Simulation summary

Formula; Case; Theory; Remark; Bond length averaged over the stretching bonds [angstrom]; Longitudinal interatomic force constant (Cartesian IFC) of the bond [eV/Å²]; Portion of the band attributable to the stated motion [%]
a-SiO₂ with 4.1 surface OH sites per nm²; "band of the Si-O stretch of OH bonded to Si (mixed with the bend of OH bonded to Si; the highest in wavenumber of 3 such; one mode per cell) at the reacting site after the step O-H* + HfCl4 → O-HfCl3* + HCl, 1.5 nm² cell"; r²SCAN+rVV10; "one small patch, and a learned potential made the glass; the product may have lower forms"; 1.591; 32.7; 57